{"formula": "threefold-coordinated Si with two C and one N neighbours and an unpaired dangling bond, near the nitrided SiO2/4H-SiC(11-20) interface", "case": "0.6 Å into the 4H-SiC from interface 1, total charge 0, reaction: Si-H + HF → Si-F + H2", "xc": "r2SCAN + transition-state theory with a kT/h prefactor", "remark": "one path at one site in one model; the products have a lower arrangement; not checked against measurements", "log10 of the zero-point-corrected reverse rate per second (at 125 °C)": -9.6, "log10 of the zero-point-corrected reverse rate per second (at 400 °C)": -0.2}
{"formula": "an As dangling bond (backed by one Al, one Ga and one In) near the interface of Al2O3 on As-terminated In0.5Ga0.5As(001)", "case": "1.0 Å into the In0.5Ga0.5As from interface 2, the lower As-terminated (001) face of In0.5Ga0.5As against Al2O3, total charge +1, reaction: As-H → bare As + H in a nearby bond", "xc": "HSE06 + transition-state theory with a kT/h prefactor", "remark": "one path at one site in one model; the bonds that change differ from those named; an end point may not be fully relaxed; more than one step, with one saddle converged; the products have a lower arrangement; not checked against measurements", "log10 of the zero-point-corrected reverse rate per second (at 125 °C)": 5.4, "log10 of the zero-point-corrected reverse rate per second (at 400 °C)": 8.7}
{"formula": "Si₂Ge≡Ge• centre near the SiO2/relaxed Si0.5Ge0.5(001) interface", "case": "0.9 Å into the Si0.5Ge0.5 from interface 1, total charge 0, reaction: Ge• + H2O → Ge-OH + H", "xc": "r2SCAN + transition-state theory with a kT/h prefactor", "remark": "one path at one site in one model; the released atom ends up bonded, not free; the products have a lower arrangement; not checked against measurements", "log10 of the zero-point-corrected reverse rate per second (at 125 °C)": 8.4, "log10 of the zero-point-corrected reverse rate per second (at 400 °C)": 10.5}
{"formula": "O vacancy near the interface of monoclinic HfO2 with its (001) face on amorphous SiO2", "case": "6.0 Å into the amorphous SiO2 from interface 1, total charge 0, reaction: Si-Si + H2 → Si-H + H-Si", "xc": "r2SCAN + transition-state theory with a kT/h prefactor", "remark": "one path at one site in one model; an end point may not be fully relaxed; not checked against measurements", "log10 of the zero-point-corrected reverse rate per second (at 125 °C)": -17.5, "log10 of the zero-point-corrected reverse rate per second (at 400 °C)": -4.9}
{"formula": "O vacancy near the amorphous Al2O3/amorphous InGaZnO4 interface", "case": "2.5 Å into the amorphous InGaZnO4 from interface 2, total charge +2, reaction: H in the O vacancy + H on a nearby anion → the vacancy + H2", "xc": "HISS + transition-state theory with a kT/h prefactor", "remark": "one path at one site in one model; an end point may not be fully relaxed; not checked against measurements", "log10 of the zero-point-corrected reverse rate per second (at 125 °C)": 4.7, "log10 of the zero-point-corrected reverse rate per second (at 400 °C)": 8.3}
{"formula": "near-interface Si dangling bond with two Si and one Ge back-bonds in the HfO2/SiO2/Si-strained Si0.5Ge0.5(001) stack", "case": "0.6 Å into the Si0.5Ge0.5 from interface 4, the lower (001) face of Si0.5Ge0.5 against SiO2, total charge 0, reaction: Si• + H2 → Si-H + H", "xc": "RPBE + transition-state theory with a kT/h prefactor", "remark": "one path at one site in one model; the released atom ends up bonded, not free; the products have a lower arrangement; the same calculation in HSE06 missed its lab check", "log10 of the zero-point-corrected reverse rate per second (at 125 °C)": 3.7, "log10 of the zero-point-corrected reverse rate per second (at 400 °C)": 7.7}
{"formula": "trivalent Si center back-bonded to two N atoms and one O atom near the Si(001)/Si2N2O interface", "case": "3.4 Å into the amorphous Si2N2O from interface 2, total charge 0, reaction: Si• + NH3 → Si-NH2 + H", "xc": "r2SCAN+rVV10 + transition-state theory with a kT/h prefactor", "remark": "one path at one site in one model; the bonds that change differ from those named; the released atom ends up bonded, not free; not checked against measurements", "log10 of the zero-point-corrected reverse rate per second (at 125 °C)": -1.7, "log10 of the zero-point-corrected reverse rate per second (at 400 °C)": 4.5}
{"formula": "a regular Si-N bond near the interface of nitrided SiO2 on Si(001)", "case": "1.5 Å into the amorphous SiO2 from interface 1, total charge 0, reaction: Si-N + H2 → Si-H + H-N", "xc": "r2SCAN+rVV10 + transition-state theory with a kT/h prefactor", "remark": "one path at one site in one model; may include a change elsewhere in the stack; not checked against measurements", "log10 of the zero-point-corrected reverse rate per second (at 125 °C)": -7.3, "log10 of the zero-point-corrected reverse rate per second (at 400 °C)": 1.2}
{"formula": "V_O near the Al2O3/Al0.25Ga0.75N(0001) interface", "case": "1.1 Å into the amorphous Al2O3 from interface 2, the N face, (000-1), of Al0.25Ga0.75N against Al2O3, total charge +1, reaction: H in the O vacancy → the vacancy + H on a nearby anion", "xc": "r2SCAN + transition-state theory with a kT/h prefactor", "remark": "one path at one site in one model; the products have a lower arrangement; not checked against measurements", "log10 of the zero-point-corrected reverse rate per second (at 125 °C)": 6.0, "log10 of the zero-point-corrected reverse rate per second (at 400 °C)": 9.1}
{"formula": "an O vacancy near the interface of amorphous Al2O3 on β-Ga2O3(-201)", "case": "1.1 Å into the β-Ga2O3 from interface 1, total charge +2, reaction: H in the O vacancy + H on a nearby anion → the vacancy + H2", "xc": "HISS + transition-state theory with a kT/h prefactor", "remark": "one path at one site in one model; not checked against measurements", "log10 of the zero-point-corrected reverse rate per second (at 125 °C)": 9.7, "log10 of the zero-point-corrected reverse rate per second (at 400 °C)": 11.2}
{"formula": "undercoordinated In with one dangling bond, two bonds to As and one to O near the interface of HfO2-capped, In-terminated InAs(001)", "case": "0.3 Å into the InAs from interface 1, the upper cation-terminated (001) face of InAs against HfO2, total charge 0, reaction: In• + HF → In-F + H", "xc": "HISS + transition-state theory with a kT/h prefactor", "remark": "one path at one site in one model; the released atom ends up bonded, not free; not checked against measurements", "log10 of the zero-point-corrected reverse rate per second (at 125 °C)": 2.0, "log10 of the zero-point-corrected reverse rate per second (at 400 °C)": 6.7}
{"formula": "undercoordinated In with one dangling bond, two bonds to P and one to O near the interface of Al2O3-capped, In-terminated InP(001)", "case": "0.4 Å into the InP from interface 2, the lower cation-terminated (001) face of InP against Al2O3, total charge 0, reaction: In-H → bare In + H in a nearby bond", "xc": "RPBE + transition-state theory with a kT/h prefactor", "remark": "one path at one site in one model; the bonds that change differ from those named; the products have a lower arrangement; not checked against measurements", "log10 of the zero-point-corrected reverse rate per second (at 125 °C)": 2.1, "log10 of the zero-point-corrected reverse rate per second (at 400 °C)": 6.7}
{"formula": "regular O atom near the a-Al2O3/a-InGaZn4O7 interface", "case": "0.2 Å into the amorphous Al2O3 from interface 1, total charge +1, reaction: O-H → H on another O, sought towards the channel's middle", "xc": "HISS + transition-state theory with a kT/h prefactor", "remark": "one path at one site in one model; not checked against measurements", "log10 of the zero-point-corrected reverse rate per second (at 125 °C)": -2.7, "log10 of the zero-point-corrected reverse rate per second (at 400 °C)": 3.9}
{"formula": "Si dangling bond with two Si and one O back bonds near the interface of Si(001) with a HfO2/SiO2 stack", "case": "0.5 Å into the Si from interface 4, the lower (001) face of Si against SiO2, total charge 0, reaction: Si-H + H′2 → Si-H′ + HH′", "xc": "HISS + transition-state theory with a kT/h prefactor", "remark": "one path at one site in one model; the same calculation in HSE06 missed its lab check", "log10 of the zero-point-corrected reverse rate per second (at 125 °C)": -17.7, "log10 of the zero-point-corrected reverse rate per second (at 400 °C)": -5.0}
{"formula": "an O vacancy near the interface of amorphous HfO2 on amorphous In3GaZn2O8", "case": "2.9 Å into the amorphous In3GaZn2O8 from interface 1, total charge 0, reaction: the O vacancy + H2 → 2 H on its cations", "xc": "r2SCAN+rVV10 + transition-state theory with a kT/h prefactor", "remark": "one path at one site in one model; not checked against measurements", "log10 of the zero-point-corrected reverse rate per second (at 125 °C)": -0.6, "log10 of the zero-point-corrected reverse rate per second (at 400 °C)": 5.2}
{"formula": "O vacancy near the interface of SiO2 on polar GaN surfaces", "case": "0.7 Å into the amorphous SiO2 from interface 1, the Ga face, (0001), of GaN against SiO2, total charge +2, reaction: H in the O vacancy + H on a nearby anion → the vacancy + H2", "xc": "r2SCAN + transition-state theory with a kT/h prefactor", "remark": "one path at one site in one model; not checked against measurements", "log10 of the zero-point-corrected reverse rate per second (at 125 °C)": 0.0, "log10 of the zero-point-corrected reverse rate per second (at 400 °C)": 5.5}
{"formula": "an O vacancy near the interface of amorphous Al2O3 on bixbyite In2O3(001)", "case": "4.7 Å into the bixbyite In2O3 from interface 1, total charge 0, reaction: the O vacancy + H2 → 2 H on its cations", "xc": "r2SCAN + transition-state theory with a kT/h prefactor", "remark": "one path at one site in one model; an end point may not be fully relaxed; not checked against measurements", "log10 of the zero-point-corrected reverse rate per second (at 125 °C)": -3.1, "log10 of the zero-point-corrected reverse rate per second (at 400 °C)": 3.7}
{"formula": "missing oxygen atom near the interface of o-Hf0.5Zr0.5O2(100) on a-SiO2", "case": "0.3 Å into the orthorhombic Hf0.5Zr0.5O2 from interface 1, total charge 0, reaction: the O vacancy + H2 → 2 H on its cations", "xc": "r2SCAN+rVV10 + transition-state theory with a kT/h prefactor", "remark": "one path at one site in one model; the bonds that change differ from those named; not checked against measurements", "log10 of the zero-point-corrected reverse rate per second (at 125 °C)": -7.3, "log10 of the zero-point-corrected reverse rate per second (at 400 °C)": 1.2}
{"formula": "undercoordinated In with one dangling bond, two bonds to P and one to O near the interface of HfO2-capped, In-terminated InP(001)", "case": "0.9 Å into the InP from interface 2, the lower cation-terminated (001) face of InP against HfO2, total charge +1, reaction: In-H + H in a bond of the channel → bare In + H2", "xc": "r2SCAN + transition-state theory with a kT/h prefactor", "remark": "one path at one site in one model; the bonds that change differ from those named; the products have a lower arrangement; not checked against measurements", "log10 of the zero-point-corrected reverse rate per second (at 125 °C)": -0.4, "log10 of the zero-point-corrected reverse rate per second (at 400 °C)": 5.3}
{"formula": "regular O atom near the a-HfO2/a-InGa3Zn2O8 interface", "case": "4.0 Å into the amorphous InGa3Zn2O8 from interface 2, total charge +1, reaction: O-H → H on another O, sought towards the channel's middle", "xc": "HSE06 + transition-state theory with a kT/h prefactor", "remark": "one path at one site in one model; the products have a lower arrangement; not checked against measurements", "log10 of the zero-point-corrected reverse rate per second (at 125 °C)": 10.6, "log10 of the zero-point-corrected reverse rate per second (at 400 °C)": 11.8}
{"formula": "Si DB (SiO2≡Si•) near the SiO2/strained Si0.75Ge0.25(110) interface (Si0.75Ge0.25 lattice-matched to Si)", "case": "1.4 Å into the amorphous SiO2 from interface 1, total charge 0, reaction: Si• + H2O → Si-OH + H", "xc": "r2SCAN+rVV10 + transition-state theory with a kT/h prefactor", "remark": "one path at one site in one model; the released atom ends up bonded, not free; an end point may not be fully relaxed; more than one step, with one saddle converged; not checked against measurements", "log10 of the zero-point-corrected reverse rate per second (at 125 °C)": 0.2, "log10 of the zero-point-corrected reverse rate per second (at 400 °C)": 5.6}
{"formula": "O vacancy near the amorphous HfO2/amorphous In2O3 interface", "case": "0.0 Å into the amorphous HfO2 from interface 1, total charge +2, reaction: H in the O vacancy + H on a nearby anion → the vacancy + H2", "xc": "r2SCAN + transition-state theory with a kT/h prefactor", "remark": "one path at one site in one model; an end point may not be fully relaxed; may include a change elsewhere in the stack; not checked against measurements", "log10 of the zero-point-corrected reverse rate per second (at 125 °C)": 10.7, "log10 of the zero-point-corrected reverse rate per second (at 400 °C)": 11.8}
{"formula": "near-interface regular Zn–O bond, a-Al2O3 on a-InGa3Zn2O8", "case": "0.5 Å into the amorphous InGa3Zn2O8 from interface 2, total charge 0, reaction: Zn-O + H2 → Zn-H + H-O", "xc": "HISS + transition-state theory with a kT/h prefactor", "remark": "one path at one site in one model; the H2 is bound to the site; not checked against measurements", "log10 of the zero-point-corrected reverse rate per second (at 125 °C)": 10.2, "log10 of the zero-point-corrected reverse rate per second (at 400 °C)": 11.5}
{"formula": "Si2=N• dangling bond near the Si4O5N2/Si(001) interface", "case": "4.6 Å into the amorphous Si4O5N2 from interface 2, total charge 0, reaction: N• + H2 → N-H + H", "xc": "r2SCAN + transition-state theory with a kT/h prefactor", "remark": "one path at one site in one model; not checked against measurements", "log10 of the zero-point-corrected reverse rate per second (at 125 °C)": 5.9, "log10 of the zero-point-corrected reverse rate per second (at 400 °C)": 9.0}